Calculated properties

1. Nb$_{3}$Cu (space group Pm-3n): PBEsol Poisson's ratio (Voigt–Reuss–Hill average) 0.326, polycrystalline longitudinal sound velocity 5.650 km/s, aggregate shear-wave velocity V$_{S}$ 2.869 km/s, θ$_{D}$^el 378.2 K